Computed values

Calculations on Bi<sub>Ni</sub> in InNi<sub>3</sub> in P6<sub>3</sub>/mmc, no. 194 (1 in 18) with PBEsol+DMFT yield a largest long-lived d-shell local moment in the paramagnetic state of 0.157 μB and a maximum instantaneous local moment of a d shell of 1.002 μB.
Calculations on IrRh in Pmmn with PBEsol+DMFT yield a largest long-lived d-shell local moment in the paramagnetic state of 0.100 μB, a maximum instantaneous local moment of a d shell of 1.292 μB and a quasiparticle mass enhancement 1/Z of 1.104.